Simulation summary

According to HSE06, the (001) surface of Zn₆Ni₅Mn (space group Immm, #71) (16.9 Å slab) has a calculated band-gap energy of 0.00 eV.
At the HSE06 level, the (100) surface of Cu2AlTeSe2 (space group Cmc21) (11.8 Å film) shows a calculated band-gap energy of 0.00 eV.
According to HSE06, In₃Ir₂Sc₃ (space group P-62m, #189) has a calculated band-gap energy of 0.00 eV.
According to rVV10, a sheet of VHfS₂Se₂ (space group Cm, #8) (1 monolayer) has a calculated band-gap energy of 0.00 eV.
According to PBEsol+DMFT, the (101) surface of Cu₄Ni₂Sc (space group I4/mmm, #139) (3.7 Å slab) has a calculated band-gap energy of 0.00 eV.
According to sX-LDA, the (110) surface of Ag2SiAs2 (space group I-42d) (14.4 Å film) has a calculated band-gap energy of 1.21 eV.
At the HSE06 level, MgCN₂ (space group F222, #22) shows a calculated band-gap energy of 5.08 eV.
According to r²SCAN, the (100) surface of NbRbFr₂Te₄ (space group I-42m, #121) (9.2 Å slab) (remark: doubtful: the cells may differ in a second way, such as a distortion that only some of them made, so their differences needn't come from the stated change) has a calculated band-gap energy of 1.52 eV.
At the r²SCAN level, Pt₄Rh₄Mo (space group I4/mmm, #139) shows a calculated band-gap energy of 0.00 eV.
According to HISS, the (010) surface of Y6BiSe5 (space group C2/m) (6.1 Å film) has a calculated band-gap energy of 0.00 eV.
At the rev-vdW-DF2 level, the (010) surface of Al₄GaP₂Sb₃ (space group Cm, #8) (4.2 Å slab) shows a calculated band-gap energy of 1.60 eV.
At the HSE06 level, a (001) film of AuYSi (film thickness ~12 Å, plane indexed on the ordered lattice, Gd replacing the outermost Y atoms) shows a calculated band-gap energy of 0.00 eV.
According to PBEsol, the (010) surface of SnNiAuIn (space group C2/m, #12) (8.3 Å slab) has a calculated band-gap energy of 0.00 eV.
At the r²SCAN+D3(BJ)-ATM level, WNb₂HfSi₂ (space group Fmm2, #42) shows a calculated band-gap energy of 0.00 eV.
At the r²SCAN level, FeHf₂N₂ (space group I4/mmm, #139) shows a calculated band-gap energy of 0.00 eV.
At the TASK level, Mg₂SeTe (space group R-3m, #166) shows a calculated band-gap energy of 2.34 eV.
At the HSE06+D3 level, Bi2TeSeS (space group C2/m) shows a calculated band-gap energy of 0.83 eV.
At the PBEsol level, the (110) surface of AgAuSb (space group F-43m, #216) (4.5 Å slab) shows a calculated band-gap energy of 0.00 eV.
At the HSE06 level, the (001) surface of NbVO₄ (space group I4₁/a, #88) (12.6 Å slab) shows a calculated band-gap energy of 2.22 eV.
At the optPBE-vdW level, the (001) surface of rock-salt CeSb (12.5 Å slab) shows a calculated band-gap energy of 0.00 eV. In experiments on bulk CeSb (Fm-3m), the band gap is 0 eV (a metal, no gap).
At the HISS level, the (110) surface of Ni₄CoFe (space group Pmm2, #25) (8.0 Å slab) shows a calculated band-gap energy of 0.00 eV.
At the HSE06 level, SnNb₄Ca₄Ge₃ (space group Amm2, #38) shows a calculated band-gap energy of 0.00 eV.
According to LDA, NaO (space group Immm) has a calculated band-gap energy of 1.86 eV.
At the CAM-B3LYP level, Sr2B4SnPbS12 (space group P-1) shows a calculated band-gap energy of 3.86 eV.